Calculated properties

compound; symmetry; method; centroid of the occupied nickel d states [eV]
Ni4BeSi7; P-43m; r²SCAN; -3.52
pyrite-type nickel diphosphide; -; r²SCAN; -3.18